Calculated properties

| formula | case | theory | remark | heat of reaction at 298 K (ΔH) [eV] |
|---|---|---|---|---|
| the reaction Ni(CH2CHCH2)2(g) + 3 [Al(CH3)2Cl]2(g) → NiAl(s) + 2 Al(CH2CHCH2)(CH3)2(g) + 3 Al(CH3)Cl2(g) + 5 CH3(g) | - | ωB97M(2) with measured sublimation enthalpies and rev-vdW-DF2's formation energy of the solid | the same calculation in ωB97M-V missed its lab check | 12.35 |
| reaction MoO2(acac)2(g) + 11/2 O2(g) → Mo(s) + 10 CO(g) + 7 H2O(g) | acac: acetylacetonate | CCSD(T) with measured sublimation enthalpies | - | -16.74 |
| reaction Ni(acac)2(g) + CH3CH(CH3)OH(g) → Ni(s) + 2 Hacac(g) + CH3C(CH3)O(g) | Hacac: acetylacetone (enol), acac: acetylacetonate | CCSD(T) with measured sublimation enthalpies | - | 0.49 |